| formula | case | theory | remark | result |
|---|---|---|---|---|
| aminated m-HfO2(001) (3.8 μ-NH2 and 3.8 μ-OH per nm²) | reaction O-H* + HfCl4 → O-HfCl3* + HCl at a full inhibitor layer of aniline (bound by aniline + NH2* → C6H6N* + NH3; 3.8 per nm²), less one molecule per cell,, simulation cell cross-section 1.06 nm² | optB88-vdW//r²SCAN+rVV10 | not checked against measurements; from a constrained structure, not a true saddle; the products lie above the transition state; the slab has a lower form | transition-state energy (relative to the separated reactants) -0.90 eV; shift of the transition-state energy by the inhibitor (inhibited less uninhibited surface, each at its best site) 0.14 eV |
| pristine (100) surface of TiN | reaction [CH3O]* + Ru(chd)(CO)3 → [CH3O]Ru(chd)(CO)2* + CO (Ru(chd)(CO)3 = tricarbonyl(1,3-cyclohexadiene)ruthenium) at a full inhibitor layer of trimethoxy(propyl)silane (bound by Si(nPr)(OMe)3 → SiC5H13O2* + CH3O*; 1.7 per nm²), less one molecule per cell,, simulation cell cross-section 1.78 nm² | r²SCAN+rVV10 | not checked against measurements; a spectator ligand has slipped on or left its metal | transition-state energy (relative to the separated reactants) 1.87 eV; activation barrier (from the adsorbed state) 2.94 eV; reaction energy (from the separated reactants to the adsorbed products) 1.35 eV; reaction energy (from the separated reactants to the separated products) 1.49 eV |
| Cu(111) (clean surface) | reaction [C6H6N]* + NiCp2 → C5H5* + [C6H6N]Ni(C5H5) (NiCp2 = bis(cyclopentadienyl)nickel) at a full inhibitor layer of aniline (bound by aniline → C6H6N* + ½ H2; 5.4 per nm²), less one molecule per cell,, simulation cell cross-section 1.48 nm² | r²SCAN+rVV10 | not checked against measurements; a higher saddle may lie on the way; a lower path may exist; an inhibitor lifts off the surface, over an unknown barrier; from a constrained structure, not a true saddle | transition-state energy (relative to the separated reactants) 2.56 eV; activation barrier (from the adsorbed state) 3.12 eV |
| Co(0001) (clean surface) | reaction Ru(acac)2(CO)2 → Ru(acac)(CO)2* + acac* (Ru(acac)2(CO)2 = bis(acetylacetonato)dicarbonylruthenium), simulation cell cross-section 1.47 nm² | RPBE//r²SCAN+rVV10 | r2SCAN+rVV10 missed its lab check on barriers; a higher saddle may lie on the way | transition-state energy (relative to the separated reactants) 2.87 eV |
| Ru(0001) (clean surface) | reaction Ru(tmm)(CO)3 → Ru(tmm)(CO)2* + CO* (Ru(tmm)(CO)3 = tricarbonyl(trimethylenemethane)ruthenium) at a full inhibitor layer of 1-octanethiol (bound by OctSH → C8H17S* + ½ H2; 5.7 per nm²), simulation cell cross-section 1.57 nm² | r²SCAN+rVV10 | not checked against measurements; a higher saddle may lie on the way; an unconfirmed saddle; the inhibitors move aside, over an unknown barrier | transition-state energy (relative to the separated reactants) 2.05 eV; activation barrier (from the adsorbed state) 2.37 eV; shift of the transition-state energy by the inhibitor (inhibited less uninhibited surface, each at its best site) 5.99 eV |
| Mo native oxide, modeled as a-MoO3 with 4.1 OH/nm² | reaction Ru(EtCp)2 → C14H17Ru* + H* (by C-H scission; Ru(EtCp)2 = bis(ethylcyclopentadienyl)ruthenium) at a full inhibitor layer of butanethiol (bound by BuSH + OH* → C4H9S* + H2O; 4.1 per nm²), simulation cell cross-section 1.46 nm² | HSE06-D3(BJ)//r²SCAN+rVV10 | not checked against measurements; a higher saddle may lie on the way; a surface atom is drawn up, over an unknown barrier; from a constrained structure, not a true saddle; its electronic state is in doubt; one patch of a glass that a learned potential made | transition-state energy (relative to the separated reactants) 1.27 eV; activation barrier (from the adsorbed state) 2.21 eV; shift of the transition-state energy by the inhibitor (inhibited less uninhibited surface, each at its best site) 1.27 eV |
| bare W(110) | reaction HfCp(NMe2)3 → C11H22HfN3* + H* (by C-H scission; HfCp(NMe2)3 = (cyclopentadienyl)tris(dimethylamido)hafnium) at a full inhibitor layer of aniline (bound by aniline → C6H6N* + ½ H2; 2.7 per nm²), less one molecule per cell,, 1.48 nm² cell | rev-vdW-DF2//r²SCAN+rVV10 | not checked against measurements; an unconfirmed saddle | transition-state energy (relative to the separated reactants) -0.71 eV; shift of the transition-state energy by the inhibitor (inhibited less uninhibited surface, each at its best site) 1.96 eV |
| amorphous Al2O3 surface with 7.2 F atoms per nm² | reaction [C6H6N]H* + Ru(EtCp)2 → [C6H6N]Ru(EtCp)* + EtCpH (Ru(EtCp)2 = bis(ethylcyclopentadienyl)ruthenium) at a full inhibitor layer of aniline (bound by aniline → aniline*; 0.9 per nm²), simulation cell cross-section 1.11 nm² | r²SCAN+rVV10 | not checked against measurements; an unconfirmed saddle; one patch of a glass that a learned potential made; the slab has a lower form | transition-state energy (relative to the separated reactants) 1.06 eV; activation barrier (from the adsorbed state) 1.95 eV |
| 0.50 ML O/Mo(110) in the (2×1) phase (3-fold hollow sites) | reaction Ru(tmm)(CO)3 → RuC6H6O2* + CO* (Ru(tmm)(CO)3 = tricarbonyl(trimethylenemethane)ruthenium) at a full inhibitor layer of butanethiol (bound by BuSH → C4H9S* + ½ H2; 5.0 per nm²), simulation cell cross-section 1.82 nm² | r²SCAN+rVV10 | not checked against measurements; a structure isn't fully relaxed; from a constrained structure, not a true saddle | transition-state energy (relative to the separated reactants) 3.19 eV; activation barrier (from the adsorbed state) 3.75 eV; shift of the transition-state energy by the inhibitor (inhibited less uninhibited surface, each at its best site) 3.65 eV |
| a-SiO2 with an OH site density of 4.1 sites/nm² | reaction [C6H5O]* + MoCl5 → Cl* + [C6H5O]MoCl4 at a full inhibitor layer of phenol (bound by phenol + OH* → C6H5O* + H2O; 4.1 per nm²), simulation cell cross-section 1.45 nm² | optB88-vdW//r²SCAN+rVV10 | not checked against measurements; one patch of a glass that a learned potential made; the slab has a lower form | transition-state energy (relative to the separated reactants) 1.88 eV; activation barrier (from the adsorbed state) 2.76 eV; reaction energy (from the separated reactants to the adsorbed products) 0.05 eV; reaction energy (from the separated reactants to the separated products) 0.81 eV |